Computed values

LDA predicts that sulfur incorporated on the selenium sublattice (S<sub>Se</sub>) (site 2 of 4) in niobium molybdenum selenide (NbMo<sub>3</sub>Se<sub>8</sub>) in P-6m2 (1 in 24) (remark: doubtful: it includes the strain energy of another functional's geometry) has a substitution energy of -0.50 eV.